DFT results

Q: What does r2SCAN+rVV10 give for rhombohedral Lu$_{3}$Li$_{2}$P$_{4}$ (R$\bar{3}$m)?
A: The net magnetic moment is 0.0 μB/atom.

Task: estimate the r2SCAN+D4 with independent particles and HSE06's gap, at 589 nm result for LuSBr (Pmmn) (gap: HSE06, wavelength: 589, thickness: 500).
Answer: refractive index at 589 nm, if that lies below the direct gap 2.19 and birefringence at 589 nm, if that lies below the direct gap 0.146

Q: What does HSE06 give for monoclinic AuNaO$_{2}$ (C2/m)?
A: The theoretical least direct gap is 3.49 eV, the density is 7.70 g/cm³ and the energy above competing phases is -107 meV/atom.

Task: estimate the r2SCAN+rVV10 result for Y2Ti2O5S2 (I4/mmm).
Answer: density 4.28 g/cm³, energy above competing phases -31 meV/atom and cohesive energy 6.78 eV/atom

Task: estimate the r2SCAN result for tetragonal ZrNaRbF$_{6}$ (P4/nmm).
Answer: energy of the cheapest swap of two unlike atoms 1.43 eV

Q: What does r2SCAN give for tetragonal InCu$_{2}$Gd$_{2}$ (P4/mbm)?
A: The net magnetic moment is 3.1 μB/atom.

Task: estimate the r2SCANh result for KNiO2 (C2/m).
Answer: band gap by r2SCANh 1.83 eV and excess of the least direct gap over the band gap by r2SCANh 0.17 eV

Q: What does r2SCAN give for orthorhombic IrNaRb$_{2}$O$_{5}$ (Fmm2)?
A: The net magnetic moment is 0.0 μB/atom.

Task: estimate the G0W0 from r2SCAN result for wadsleyite (Mg$_{2}$SiO$_{4}$) (Imma).
Answer: least direct gap by G0W0 from r2SCAN 8.37 eV and excess of the least direct gap over the band gap by G0W0 from r2SCAN 0.02 eV
Experimentally, Mg2SiO4 (forsterite, Pnma) has a band gap of 8.4 eV (single crystal).

Q: What does r2SCAN give for orthorhombic AgNaPO$_{4}$ (Pccm)?
A: The volume is 15 Å³/atom.

Q: What does HSE06 give for orthorhombic Sc$_{2}$PtCaO$_{5}$ (Cmcm)?
A: The theoretical band gap is 3.0 eV.

Q: What does PBE give for monoclinic CuHf (P2$_{1}$/m)?
A: The net magnetic moment is 0.0 μB/atom.